First-principles data

crystal  case  method  remark  log10 of an upper bound on the high-pressure rate constant in s⁻¹ (200 °C)  log10 of an upper bound on the high-pressure rate constant in s⁻¹ (300 °C)  log10 of an upper bound on the high-pressure rate constant in s⁻¹ (400 °C)
gas-phase reaction ZrCl3(NSi2H6) → ZrCl3 + NSi2H6  NSi2H6: disilylamido  a collision-limit estimate on CCSD(T)//PBE0-D3(BJ)  not checked against measurements  -31.0  -22.2  -16.0